CaZrTa2O8 (No. 5), biaxial ε∥ = -1.5%, (100) plane by PBEsol => mean electron mass 1.13 m_e
KScTi2O6 (P4/mmm) by revTPSS (remark: doubtful) => mean electron mass 0.59 m_e
LiBeAs (No. 129), -2% uniaxial deformation along [100] by LDA => mean electron mass 0.30 m_e
cubic perovskite BaTiO3, biaxial ε∥ = -4.5%, (001) plane by PBE => mean electron mass 0.57 m_e; vs experimental value: BaTiO3 (P4mm): electron mass 6.5 m_e (n-type)
GeTiO4 (P312) by PBEsol => mean electron mass 1.82 m_e
Cs3RbLi2In2I12 (No. 160) by PBEsol => mean electron mass 0.38 m_e
MgZnSSe (No. 156), +2.4% (0001) biaxial strain, out-of-plane dimension fixed by PBEsol => mean electron mass 0.14 m_e
BiScSTe2, freestanding sheet, biaxially strained in plane by +3% by PBEsol => mean electron mass 0.14 m_e
Y3NbO7 (Cmmm), at 10 GPa by PW91 (remark: doubtful) => mean electron mass 0.89 m_e
KGeI3 (No. 160) by mBJ => mean electron mass 0.35 m_e
cubic CdF2, -4.5% [110] uniaxial strain, lateral dimensions fixed by PBEsol => mean electron mass 0.37 m_e; vs experimental value: unstrained CdF2 (Fm-3m): electron mass 0.4 m_e
Sn2GeSi3N8 (No. 6) by PBEsol => mean electron mass 0.32 m_e
AlGaMgO4 (No. 160) by PBEsol => mean electron mass 0.30 m_e
KNaH4N2 (Pm), at 4.5 GPa by PBE => mean electron mass 0.41 m_e
cubic BaZrO3 (Pm-3m) by AM05 => mean electron mass 0.47 m_e
Cd2Zn6SeS5Te2 (No. 35), biaxial ε∥ = +2%, (001) plane by PBE+D3 => mean electron mass 0.12 m_e